Calculated properties

[r2SCAN meta-GGA] Hf3Si2 (space group P4/mbm), Ru at the Hf position (RuHf) (4-fold site), 1 out of 24: density of states within about 0.4 eV of the Fermi energy = 0.584 states/eV per atom